DFT results

When monoclinic Zn4Pd2La3 [C2/m] is calculated with r2SCAN meta-GGA, the E_f is -0.59 eV atom⁻¹.
When TiCo2Al3 [P4/mmm] is calculated with r2SCAN meta-GGA, the E_f is -0.49 eV atom⁻¹.
We ran r2SCAN+rVV10 on CoSb2O3At2 [P-1] and found that its E_f is -0.97 eV atom⁻¹.
We ran r2SCAN meta-GGA on orthorhombic GaAu2Pd3 [Cmmm] and found that its E_f is -0.36 eV atom⁻¹.
We ran r2SCAN+rVV10 on monoclinic C7H7ClO2S [P2_1/c] and found that its E_f is -0.20 eV atom⁻¹.
When orthorhombic PuCuCaS3 [Cmcm] is calculated with r2SCAN meta-GGA, the E_f is -1.77 eV atom⁻¹.
We ran r2SCAN+rVV10 on hexagonal SnSr3N [P6_3/mmc] and found that its E_f is -0.80 eV atom⁻¹.
We ran r2SCAN meta-GGA on orthorhombic Cu2Pd3Fe [Cmmm] and found that its E_f is -0.16 eV atom⁻¹.
We ran r2SCAN+U on monoclinic MnCePb2O6 [C2/m] and found that its E_f is -2.13 eV atom⁻¹.
We ran r2SCAN meta-GGA on orthorhombic Au2PdY [Pmmn] and found that its E_f is -0.81 eV atom⁻¹.
When rhombohedral AuPd12Fe6 [R-3] is calculated with r2SCAN meta-GGA, the E_f is -0.12 eV atom⁻¹.
We ran r2SCAN meta-GGA on hexagonal In3Pd2IrMg3 [P-62m] and found that its E_f is -0.45 eV atom⁻¹.
We ran r2SCAN meta-GGA on orthorhombic AlSc3O [Cmmm] and found that its E_f is -1.52 eV atom⁻¹.
We ran r2SCAN+rVV10 on triclinic C18H19NO [P-1] and found that its E_f is -0.06 eV atom⁻¹.
We ran r2SCAN meta-GGA on monoclinic Au2Ba6N [P2_1/c] and found that its E_f is -0.55 eV atom⁻¹.
When rhombohedral Mn12LaC6 [R-3m] is calculated with r2SCAN meta-GGA, the E_f is 0.02 eV atom⁻¹.
We ran r2SCAN meta-GGA on orthorhombic PuLa3O4Cl4 [Pmm2] and found that its E_f is -3.41 eV atom⁻¹.
We ran r2SCAN+U on orthorhombic Mn2CaO4 [Pnma] and found that its E_f is -2.42 eV atom⁻¹.
We ran r2SCAN+U on rhombohedral Ni2SrTeO6 [R3] and found that its E_f is -1.64 eV atom⁻¹.
We ran r2SCAN meta-GGA on monoclinic Ru2Mg3La2 [C2/m] and found that its E_f is -0.15 eV atom⁻¹.
When orthorhombic Ti2NdLiO6 [Pmc2_1] is calculated with r2SCAN meta-GGA, the E_f is -3.33 eV atom⁻¹.
We ran r2SCAN+U on Na3Cu(AsO4)(CO3) [P21/m] and found that its E_f is -1.73 eV atom⁻¹.
We ran r2SCAN meta-GGA on orthorhombic Rh3Fe3V2 [Pmmm] and found that its E_f is -0.26 eV atom⁻¹.
We ran r2SCAN meta-GGA on orthorhombic Mg11La3 [Immm] and found that its E_f is -0.07 eV atom⁻¹.